Computed values

Q: What does r²SCAN+rVV10 give for a top Cu atom (originally bonded to 3 Cl) carrying 1 THF on CuCl(110) (1.60 nm² cell) (remark: the whole slab distorted, so it may not be the real surface)?
A: The Bader charge of the Cu atom is 0.64 e, the total Bader charge of the ligands is 0.03 e, the outward displacement of the Cu atom is 0.26 Å, the length of the Cu atom's shortest bond to the surface is 2.27 Å and the number of the Cu atom's remaining bonds to the surface is 3.

Q: What does HSE06-D3(BJ)//r²SCAN+rVV10 give for the reaction N-H* + VOCl3 → N-VOCl2* + HCl (first ligand exchange) on β-phase Si3N4(0001) with surface group densities of 6.0 nm⁻² (NH2) and 6.0 nm⁻² (NH) (1.50 nm² cell) (remark: not checked against measurements)?
A: The adsorption energy before reaction (negative if bound) is -1.17 eV, the reaction energy (from the separated reactants to the separated products) is -0.58 eV, the reaction energy (from the separated reactants to the adsorbed products, before desorption) is -1.09 eV and the desorption energy of the gaseous product is 0.51 eV.